Calculated properties

## anosovite-type tantalum(V) nitride, F interstitial defect ($\mathrm{F_{i}}$)
HSE06 hybrid DFT results
remark: the guest may have taken a host atom's site
distance between F and its nearest neighbor Ta in the +5 charge state: 2.15 angstrom